{"formula": "NiPrP", "sg": "P6₃/mmc, hexagonal", "xc": "r²SCAN", "plasma energy [eV]": 3.01, "rms band velocity at the Fermi level [×10⁵ m/s]": 3.09, "ρ0λ product [×10⁻¹⁶ Ω m²]": 18.1, "ωp,min [eV]": 1.85, "largest principal value of ωp [eV]": 3.45, "ρ0λ along the best axis [×10⁻¹⁶ Ω m²]": 14.3}